Formula & Symmetry & Case & Method & Remark & dNN(Ta–O) at q = +2 [angstrom] & dNN(Ta–O) at q = +1 [angstrom] & dNN(Ta–O) at q = 0 [angstrom] & dNN(Ta–O) at q = -1 [angstrom] \\
\hline
rhombohedral lanthanum aluminate & R-3c & Ta at an interstitial site & DFT-r2SCAN & this charge state isn't settled & 1.93 & 2.03 & 2.04 & 2.11 \\